Simulation summary

Ag2CdGeS4 (space group Pna21)
functional: DD-RSH-CAM
theoretical widest gap near the Fermi level: 2.396 eV
theoretical gap between filled and empty levels: 2.396 eV
measured: band gap 2.32 eV (orthorhombic, Pna2_1)

C$_2$O$_4$Zn (space group P2$_1$/c), Ga incorporated on the Zn sublattice (Ga$_{Zn}$), 1 in 6
functional: mBEEF
theoretical widest gap near the Fermi level: 3.095 eV
theoretical gap between filled and empty levels: 0.000 eV

SnPtSe4 (space group C2/m), S substituting for Se (next to 2 Pt and 1 Sn), 1 in 24
functional: HSE12s+SOC
theoretical widest gap near the Fermi level: 0.959 eV
theoretical gap between filled and empty levels: 0.959 eV

Ga$_2$S$_2$Te (space group I4$_1$md), Li incorporated on the Ga sublattice (Li$_{Ga}$), 1 in 12
functional: rSCAN
theoretical widest gap near the Fermi level: 0.977 eV
theoretical gap between filled and empty levels: 0.977 eV